When Sc$_3$Te$_4$I in Cm, #8 is calculated with r2SCAN+rVV10, the net magnetization is 0.00 μB per atom.
When NaCaLaCl6 in P3 is calculated with r²SCAN, the net magnetization is 0.00 μB per atom.
When the La-Pd-Sn compound LaPdSn in Pnma, #62 is calculated with r2SCAN+rVV10, the net magnetization is 0.00 μB per atom.
When BaCdOSe in P63mc is calculated with r²SCAN, the net magnetization is 0.00 μB per atom.
When YRhTe (yttrium rhodium telluride) in F$\bar{4}$3m, #216 is calculated with r2SCAN+rVV10, the net magnetization is 0.00 μB per atom.
We ran r²SCAN on Rb2Na5O2Cl3 in I4/mmm and found that its net magnetization is 0.00 μB per atom.
We ran r²SCAN on rock-salt AgCl in Fm-3m and found that its net magnetization is 0.00 μB per atom.
We ran r2SCAN+rVV10 on the La-Rh-Ga compound La$_2$Rh$_3$Ga in R$\bar{3}$m, #166 and found that its net magnetization is 0.00 μB per atom.
We ran BEEF-vdW on rock-salt ScSb and found that its net magnetization is 0.00 μB per atom.
When sulvanite Cu3NbTe4 in P-43m is calculated with r2SCAN+D4, the net magnetization is 0.00 μB per atom.
When YAcF$_6$ (yttrium actinium fluoride) in P$\bar{6}$, #174 is calculated with r²SCAN, the net magnetization is 0.00 μB per atom.
We ran r²SCAN on LaIrInSnGe in P4/nmm, #129 and found that its net magnetization is 0.00 μB per atom.